Calculated properties

formula	symmetry	system	theory	remark	result
β-Si₃N₄	-	substitutional rhodium impurity at the silicon site, charge state +1, free-carrier scattering neglected, defect concentration 1 × 10²⁰ cm⁻³, directionally averaged	r2SCAN + T-matrix and Boltzmann transport	this method missed its lab check on dopants that give free carriers; the defect's scattering is probably a little low; may not be converged in the phonon mesh; this method makes the pure crystal's conductivity far too high	defect-induced thermal resistivity at room temperature 11 m K/kW
amorphous Ga-Zn mixed oxide with a molar Ga-to-Zn ratio of 1:5	-	O atom (bonded to 1 Ga and 3 Zn; 2.80 Å from the defect) at an O vacancy holding two H (charge +2; as one H on metal and a hydroxyl; the missing O was bonded to 1 Ga and 3 Zn; nearest metals Ga at 1.7 Å, Zn at 2.1 Å, Zn at 2.1 Å, Zn at 2.3 Å and Zn at 3.4 Å)	r²SCAN	such values missed their lab check; a learned potential made the glass	¹⁷O quadrupolar coupling constant C_Q 1.98 MHz; EFG asymmetry parameter η 0.56
reaction H2O* + O* → 2 OH* on Si-terminated TaSi2(10-12) precovered with 11.8 O per nm²	-	simulation cell of 1.53 nm² in the surface plane	rev-vdW-DF2	not checked against measurements; the surface itself rearranges; the layer rearranges into a lower form than its reference; the layer has a lower arrangement that the search missed	energy of reaction with all species adsorbed separately -1.87 eV
amorphous indium gallium zinc oxide (In:Ga:Zn = 5:1:3 in atomic ratio) with interstitial hydrogen	-	mean over 4 sites with 3 In around the hydroxyl's O	HSE06	a learned potential made the glass; not checked against measurements	lowest barrier for a single proton hop to another O in the +1 charge state 0.56 eV
4H-SiC	-	pair made of a silicon-on-carbon antisite and fluorine at an interstitial site, k-type C site, M = 1 μB (q = +2), M = 0 μB (q = +1), metastable structure at q = +1	r²SCAN	one charge is never the lowest (negative U); one charge would lose its carrier to a band	mass-weighted atomic displacement between the relaxed +2 and +1 charge states 1.78 amu^½ Å; largest atom displacement on changing charge state, +2/+1 0.22 angstrom
zinc-blende BN	-	substitutional chromium impurity at the boron site, charge 0, spin 3/2, about C2v symmetry, nucleus: B with 4 N at 1.49 to 1.58 Å, 2.64 Å from the atom with the most spin, mean of 2 alike	r2SCAN on HSE06 geometries	in a test radical the isotropic part was over 25% off the all-electron value	isotropic ¹¹B hyperfine coupling constant 2.59 MHz; ¹¹B anisotropic hyperfine constant b (A∥ = a + 2b) 1.20 MHz
zircon-type ZrSiO₄	-	pair made of a substitutional nitrogen impurity at the oxygen site and a substitutional phosphorus impurity at the silicon site, ground-state structure at each charge state q	r²SCAN	not checked against measurements	relaxation volume in charge state +1 with the Fermi level at the valence band maximum 0.5 Å3; Ω_rel for q = +1 with E_F at the conduction-band minimum 4.9 Å3
Al₂O₃-covered 4H-SiC(0001)	-	O atom (bonded to 3 Al at 1.77 to 1.81 Å; 4.1 Å from the defect's centre; 4.4 Å into the amorphous Al2O3 from the interface at the C face (000-1) of 4H-SiC) at an O vacancy (charge +2; 2.1 Å into the amorphous Al2O3 from the interface at the C face (000-1) of 4H-SiC) in a stack	HSE06 ΔSCF	atoms' shifts narrowly missed their lab check; one small model of the interface; includes a wider rearrangement of the stack	defect-induced shift in the O 1s binding energy of the same atom 1.91 eV
low-density non-crystalline InGaZnO₄ (mass density 4.75 g/cm³)	-	O atom (bonded to 2 Ga and 1 Zn; 2.88 Å from the defect) at an O vacancy with one H 4.3 Å away (charge +1; as H on metal; the missing O was bonded to 2 In and 1 Ga; the metals nearest to the vacant site are Ga at 1.9 Å, In at 2.4 Å, In at 2.9 Å, Zn at 3.3 Å and Zn at 4.0 Å)	r²SCAN	not checked against measurements; a learned potential made the glass; without the cell's charged background, about 0.2 eV higher per unit of positive charge; with the core hole its sign may differ	O 1s binding energy shift in the initial-state approximation, relative to the O mean in the pristine film 0.54 eV; O 1s binding energy shift in the initial-state approximation, relative to the same atom without the defect 0.12 eV
polar o-Hf₀.₅Zr₀.₅O₂ co-doped with cation-site Al (6.25%) and anion-site H (3.12%)	-	at zero stress, single quasirandom Hf₁₅Zr₁₅Al₂O₆₂H₂ supercell without domain walls, tensor axes: 1 long axis, 3 along P (P = 0 in fluorite)	PBEsol	not checked against measurements	piezoelectric modulus d33 -2.4 pm/V; piezoelectric modulus d31 -2.8 pm/V; piezoelectric modulus d32 -2.2 pm/V; piezoelectric modulus d15 -3.7 pm/V; piezoelectric modulus d24 9.7 pm/V; d33,f of a substrate-clamped film along the c axis -3.99 pm/V
zinc-blende GaAs	F4̄3m, No. 216	substitutional vanadium impurity at the gallium site, charge 0, spin 1, about Td symmetry, nucleus: Ga with 4 As at 2.45 to 2.46 Å, 4.02 Å from the atom with the most spin, mean of 12 alike	r2SCAN on HSE06 geometries	-	net unpaired spin inside the atomic Voronoi polyhedron 0.007 electrons
Ru(C6H6)(tmm) adsorbed on Ru(0001) precovered with 7.5 CO per nm²	-	1.59 nm² cell, tmm: trimethylenemethane	RPBE//rev-vdW-DF2	the same calculation in rev-vdW-DF2 missed its lab check on clean surfaces	adsorption energy ΔE_ads (exothermic negative) 1.26 eV; shift in adsorption energy vs. the clean surface (positive if weaker) 1.07 eV
Sn-O bond breaking by H₃PO₄(aq) in SnO₂ modeled as a Sn(OH)₃-OSn(OH)₃ cluster	-	6 added explicit waters, c(etchant) = 1 mol/L, via initial addition of the new group to the metal	PBE0-D3(BJ)/SMD//B3LYP-D4	this method missed its lab check; includes the metal's uptake of water; the metal may hold too few waters; forms with a further bridge, which can be much lower, were left out	ΔG of the reactant complex vs. separated reactants (25 °C) -107.2 kJ/mol; Gibbs free energy change at 25 °C from the separated reactants to transition state 1 (Sn-O bond-forming step) -61.6 kJ/mol; relative Gibbs energy ΔG of the intermediate (bond uncleaved, incoming non-water group bound to the metal, 25 °C, separated reactants as zero) -108.4 kJ/mol; Gibbs energy of the second transition state relative to the separated reactants, Sn–O forms and Sn–O breaks, 25 °C -42.4 kJ/mol; Gibbs free energy change from the separated reactants to the product complex at 25 °C -89.9 kJ/mol
a-In–Ga–Zn–O with cation ratio In:Ga:Zn = 5:1:6	-	H atom (neighbours Zn at 1.60 Å (which has 3 O), Zn at 1.69 Å (4 O); nearest O at 2.27 and 2.57 Å) at an O vacancy with one H 2.4 Å away (charge 0; as H on metal; the missing O was bonded to 2 In and 2 Zn; the metals nearest to the vacant site are In at 1.8 Å, In at 2.0 Å, In at 2.5 Å, Zn at 2.5 Å and Zn at 2.8 Å)	LAK on r2SCAN geometries	a learned potential made the glass; it may ionize in a larger cell; this form is never the stable one in HSE06	s-channel spin population in the atom's projector augmented-wave sphere 0.016 electrons
HfO₂/SiO₂/(001) Si heterostructure	-	Si dangling bond (backed by two Si and one O) (charge +1; 1.0 Å into the Si from the Si/SiO2 interface at the channel's upper face; nearest its centre are Si at 0.0 Å, O at 1.6 Å and Si at 2.3 Å) in a stack	PBEsol on HSE06 geometries	atoms' shifts narrowly missed their lab check; one small model of the interface	Si 2p ΔBE due to the defect (initial state, single atom, r = 4.0 Å from the defect centre) 0.27 eV
amorphous In-Ga mixed oxide with a molar In-to-Ga ratio of 1:1	-	O atom (bonded to 2 In and 1 Ga; 2.88 Å from the defect) at an O vacancy holding two H (charge 0; as two H on metals; the missing O was bonded to 2 In and 2 Ga; nearest metals Ga at 2.2 Å, Ga at 2.2 Å, In at 2.3 Å, In at 2.8 Å and In at 3.4 Å)	r²SCAN	not checked against measurements; a learned potential made the glass; with the core hole its sign may differ	O 1s binding energy shift in the initial-state approximation, relative to the O mean in the pristine film -0.11 eV; O 1s binding energy shift in the initial-state approximation, relative to the same atom without the defect -0.04 eV
Ru substituting for Ni at the (011) twin boundary in MnP-type NiSi	-	1.51 solute atoms per nm²	r2SCAN + Landauer transport	this method missed its lab check on pure metals' clean boundaries; may not be converged	segregation-induced change in GB specific resistance 0.18 fΩ m²; area-normalized resistance 2.02 fΩ m²; mean reflection coefficient for electrons 53.2 %; ballistic Landauer conductance per unit area 0.2634 ×10¹⁵ S/m²
a-In–Ga–Zn–O with cation ratio In:Ga:Zn = 1:1:4	-	O atom (bonded to 1 Ga and 3 Zn; to 1 In, 1 Ga and 2 Zn without the defect; 3.51 Å from the defect) at interstitial H (charge -1; as a hydroxyl; nearest metals Zn at 2.3 Å, Zn at 2.7 Å, Zn at 2.7 Å, Ga at 2.8 Å and In at 2.8 Å)	r²SCAN	not checked against measurements; a learned potential made the glass; metals trap two of the electrons, and in HSE06 such forms are almost never as stable as charge +1; includes a lasting rearrangement of the glass; without the cell's charged background, about 0.2 eV higher per unit of positive charge; with the core hole its sign may differ	O 1s binding energy shift in the initial-state approximation, relative to the O mean in the pristine film 0.23 eV; O 1s binding energy shift in the initial-state approximation, relative to the same atom without the defect 0.18 eV
the gas-phase protolysis MoHCp(CO)3 + N2H4 → Mo(NH2NH)Cp(CO)3 + H2	-	-	ωB97M-V//ωB97X-D3(BJ)	this method missed its lab check on activation energies; part of the path wasn't followed, so the barrier may be higher	enthalpic barrier at 298 K from infinitely separated reactants along the singlet reaction path 244.2 kJ/mol
amorphous Ga-Zn mixed oxide with a molar Ga-to-Zn ratio of 1:1	-	O atom (bonded to 1 Ga and 2 Zn; to 2 Ga and 1 Zn without the defect; 3.11 Å from the defect) at an O vacancy (charge +2; the missing O was bonded to 1 Ga and 2 Zn; nearest metals Zn at 2.5 Å, Zn at 2.5 Å, Ga at 2.8 Å, Ga at 3.1 Å and Ga at 3.4 Å)	LAK on r2SCAN geometries	such values missed their lab check; a learned potential made the glass; includes a lasting rearrangement of the glass	¹⁷O quadrupolar coupling constant C_Q 5.14 MHz
W substituting for Ni at the Σ3 (111)[11̄0] symmetric tilt grain boundary in CsCl-type NiAl	-	GB solute coverage = 7.04 atoms nm⁻²	r²SCAN	-	nearest-neighbor W-Al distance (shortest) 2.65 angstrom; nearest-neighbor W-Ni distance (shortest) 2.67 angstrom; Bader partial charge on the W solute -1.62 e; change in grain boundary normal expansion with respect to the clean boundary 0.27 angstrom
reaction Ti(CH3CH(CH3)O)4* + H* → Ti(CH3CH(CH3)O)3* + CH3CH(CH3)OH* on Si-terminated C54-TiSi2(111) precovered with 13.2 H per nm²	-	simulation cell of 1.82 nm² in the surface plane	harmonic transition-state theory on rev-vdW-DF2	this method missed its lab check on clean surfaces' barriers; the surface itself rearranges; the layer rearranges into a lower form than its reference; the layer has a lower arrangement that the search missed; the layer rearranges into a higher form than its reference, and a lower one may exist; the search may have missed a lower arrangement of the layer; may include a further rebuilding of the surface; the barrier may be too low, as DFT didn't follow the whole path; may be too fast, as any rise to the separated fragments isn't counted	base-10 logarithm of the per-site forward rate constant in s⁻¹ at 200 °C and unit coverages -4.4; base-10 logarithm of the per-site forward rate constant in s⁻¹ at 300 °C and unit coverages -1.3; base-10 logarithm of the per-site forward rate constant in s⁻¹ at 400 °C and unit coverages 0.9
Ge(111), with one H on each top Ge atom, after adsorbing 1.6 HCl per nm²	-	1.25 nm² cell	r2SCAN+rVV10	a rebuilt layer, which a real surface needn't reach; from a provisional projection	⟨ICOHP⟩ of Cl–H bonds, added Cl bound to 1 H -7.66 eV; mean Cl-H bond order (ICOBI) for added Cl bonded to 1 H 0.87
In-P bond breaking by HF(aq) in InP modeled as an In(OH)₂(H₂O)-PH₂ cluster	-	4 added explicit waters, c(etchant) = 1 mol/L, via initial addition of the new group to the metal	ωB97M-V/SMD//B3LYP-D4	this method missed its lab check; the change with temperature is unreliable; the metal has fewer neighbors than in many solids, so may react far more easily than its film; the metal may hold too few waters; ωB97M-V's barriers on metals are below measured ones	effective activation Gibbs energy at 80 °C (maximum rise above the lowest preceding minimum, reactants and off-path minima included) 83.7 kJ/mol; lg(k/s⁻¹) per bond from Eyring theory at 80 °C and c(etchant) = 1 mol/L 0.5
reaction Hf(CH3)2Cp2(g) + SiHCl3(g) + 8 H2(g) → HfSi(s) + 9/2 C2H4(g) + 3 CH4(g) + 3 HCl(g)	-	-	optB88-vdW//rev-vdW-DF2	this method missed its lab check, putting depositions too far uphill	ZPE-uncorrected reaction energy (electronic energies only) 0.50 eV; Δ_rG at 200 °C, p_i = 1 bar for every gas 0.34 eV; Δ_rG at 300 °C, p_i = 1 bar for every gas 0.11 eV; Δ_rG at 400 °C, p_i = 1 bar for every gas -0.10 eV
Mo_Zn-doped MgZnO₂ (Pmc21) at 6.25% site fraction, 1.3×10²¹ Mo/cm³	-	ordered alloy, periodic array of neutral dopants, at the undoped r2SCAN lattice, site symmetry 1	r²SCAN	not checked against measurements; another form is close in energy, and other methods may prefer it	direction-averaged linear strain of the lattice at zero stress 0.296 %; relaxed-cell strain along a 0.206 %; b-axis strain for a fully relaxed cell 0.729 %; strain along the c axis if the cell were allowed to relax -0.048 %; lattice strain Δa/a_0 normalised by the number of dopant atoms per unit volume 2.23 Å3; computed ΔE_g from dopant-induced strain only -0.028 eV
dissociation of adsorbed cyclo[C(CH₃)(NCH₃)N(CH₃)SiH] into cyclo[C(CH₃)(NCH₃)N(CH₃)Si]* and H* on Co(0001)	-	-	optB88-vdW//rev-vdW-DF2	the same calculation in rev-vdW-DF2 missed its lab check; no saddle was found on the path	E_max(proposed path) − E(adsorbed reactant) 0.00 eV
ZrO₂ in the polar orthorhombic phase (space group Pca2_1, No. 29) with uncompensated V_O on 1.56% of O sites	-	(001) film at -2% biaxial strain, Zr32O63 cell, lowest unconstrained path found for polarization reversal in 32 formula units	r2SCAN+rVV10	-	volume per cation site (TS) 32.97 Å3; computed band gap E_g (at the transition state) 1.9 eV
interstitial H near the interface of pseudomorphic Si on Si0.75Ge0.25(001)	-	6.8 Å into the Si from interface 1, bonded to 2 Si at charge +1, bonded to 1 Si at charge -1	HSE06	one site in one model; a metastable level; this method missed its lab check	thermodynamic charge transition level ε(0/-1) referenced to the Si₀.₇₅Ge₀.₂₅ valence band maximum 0.46 eV; E_c − E(0/-1), Si₀.₇₅Ge₀.₂₅ 0.55 eV; ε(0/-1) − E_VBM, Si 0.62 eV; trap depth below the Si conduction band, 0/-1 transition 0.36 eV
polar o-HfO₂ co-doped with cation-site Y (3.12%) and anion-site F (1.56%)	-	fully relaxed Hf₃₁YO₆₃F supercell, one special quasi-random structure	r²SCAN	not checked against measurements	one third of the trace of the optical dielectric tensor 4.66
reaction CH₂CH* + O* → CH₂C* + OH* on the Ir(100) surface	-	-	harmonic transition-state theory on optB88-vdW//rev-vdW-DF2	the same calculation in rev-vdW-DF2 missed its lab check on barriers	base-10 logarithm of the per-site forward rate constant in s⁻¹ at 200 °C and unit coverages 5.5; base-10 logarithm of the per-site forward rate constant in s⁻¹ at 300 °C and unit coverages 6.8; base-10 logarithm of the per-site forward rate constant in s⁻¹ at 400 °C and unit coverages 7.8; log10(k_rev/s⁻¹) at 300 °C, per site at unit coverages 5.2
zinc blende Al₀.₆₇Sc₀.₃₃N with As on 2.08% of the anion sites	-	fully relaxed Al₃₂Sc₁₆N₄₇As supercell, one special quasi-random structure	r2SCAN+rVV10	not checked against measurements	cell parameter a 4.555 angstrom